Simulation summary

DFT (LDA) gives the (10$\bar{1}$0) facet of NiAs-type SnCu (14.3 Å thick film) a density of states within about 0.2 eV of the Fermi level of 0.431 states/eV per atom.

r2SCAN+rVV10 predicts that the (001) facet of CoWP [Pnma] (13.5 Å thick film) has a density of states within about 0.2 eV of the Fermi level of 0.626 states/eV per atom.

DFT (PBE) gives a (001) slab of Ti$_{2}$Ag (about 12 Å thick, with zirconium in place of the outermost titanium) a density of states within about 0.2 eV of the Fermi level of 1.072 states/eV per atom.

DFT (PBEsol) predicts that a (001) slab of Mg$_{2}$Zn (about 14 Å thick, with cadmium in place of the outermost magnesium) (remark: doubtful) has a density of states within about 0.2 eV of the Fermi level of 0.341 states/eV per atom.

DFT (LDA) gives the (010) facet of ordered NiGe$_{0.5}$Si$_{0.5}$ [P2$_{1}$/m] (3.4 Å thick film) a density of states within about 0.2 eV of the Fermi level of 0.635 states/eV per atom.

DFT (PBE) predicts that the (110) facet of Tl$_{2}$WCl$_{6}$ [Fm$\bar{3}$m] (7.1 Å thick film) has a density of states within about 0.2 eV of the Fermi level of 1.297 states/eV per atom.

DFT (PBE) gives the (010) surface of W3GeSi5 [Imm2] (19.5 Å film) a density of states within about 0.2 eV of the Fermi level of 0.364 states/eV per atom.

DFT (PBEsol) predicts that the (010) facet of HfFeSi [Pnma] (5.9 Å thick film) (remark: doubtful) has a density of states within about 0.2 eV of the Fermi level of 0.989 states/eV per atom.

DFT (r2SCAN) predicts that the (11-20) surface of NaCu4Sb2 [R-3m] (8.6 Å film) has a density of states within about 0.2 eV of the Fermi level of 0.406 states/eV per atom.

DFT (LDA) gives the (11$\bar{2}$0) facet of Ag$_{2}$F [P$\bar{3}$m1] (4.3 Å thick film) a density of states within about 0.2 eV of the Fermi level of 0.242 states/eV per atom.

DFT (PBEsol) gives Ga$_{2}$NAs [Pmn2$_{1}$] a density of states within about 0.2 eV of the Fermi level of 0.049 states/eV per atom.

DFT (LDA) predicts that the (010) facet of pyrite-type PdSe$_{2}$ (9.4 Å thick film) (remark: doubtful) has a density of states within about 0.2 eV of the Fermi level of 0.476 states/eV per atom.

DFT (LDA) predicts that a two-dimensional (2D) nanosheet of VGe$_{2}$As [R3m] (layer count 2) has a density of states within about 0.2 eV of the Fermi level of 0.556 states/eV per atom.

DFT (PBE) gives the (010) facet of VCo$_{2}$NiSi$_{2}$ [P2$_{1}$/m] (3.5 Å thick film) a density of states within about 0.2 eV of the Fermi level of 0.884 states/eV per atom.

DFT (PBEsol) gives the (010) facet of ordered Hf$_{0.5}$Ti$_{0.5}$Si$_{2}$ [Amm2] (3.6 Å thick film) a density of states within about 0.2 eV of the Fermi level of 1.144 states/eV per atom.

DFT (r2SCAN) predicts that the (110) facet of L10 CuNi (5.2 Å thick film) (remark: doubtful) has a density of states within about 0.2 eV of the Fermi level of 1.505 states/eV per atom.